Simulation summary

Calculations on La-doped tetragonal (P42/nmc) HfO2 with La on 6.25% of cation sites and compensating vacancies on 1.56% of O sites (film constrained in plane to the (001) net of the polar phase, biaxially strained by -3%, own lowest-energy orientation, alloy modeled by one Hf30La2O63 SQS) with DFT (LDA) (remark: the same calculation in r2SCAN+rVV10 missed its lab check; the tetragonal cell is distorted, and is tetragonal only on average) yield an energy relative to the polar o-phase (Pca2_1) film of 18.2 meV per formula unit.